DFT results

Compound & Space group & System & Method & ¹⁷O isotropic hyperfine coupling constant [MHz] & Electron–nuclear dipolar coupling constant T for ¹⁷O (A∥ = A$_{iso}$ + 2T) [MHz] & eQV_zz/h at the ¹⁷O nucleus [MHz] & Voronoi atomic spin population ρ [electrons] \\
\hline
HfZrO4 & Pc & Al on Hf's site next to a vacancy of O, polar orthorhombic phase, Hf and Zr in alternate (001) planes, charge +2, spin 1/2, on the O site with 2 Hf and 2 Zr at a mean 2.19 Å, about C1 symmetry, nucleus: O with 1 Al at 1.94 Å, 1 Zr at 2.36 Å and 1 Hf at 2.50 Å, with the most spin & PBEsol on HSE06 geometries & -25.2 & -88.4 & -8.74 & 0.588 \\